Calculated properties

1. monoclinic VMoAlGe₃ (space group Cm): PBEsol theoretical VBM–CBM gap 0.00 eV
2. tetragonal LaZn₃Al (space group I4mm), -1.6% uniaxial strain parallel to [110]: r²SCAN theoretical VBM–CBM gap 0.00 eV